With PET-OMat-S (machine-learned potential), we obtain for the (100) surface of Pt4Zn3Ga in I4/mmm (4.0 Å film) a surface energy γ of 1.37 J/m^2.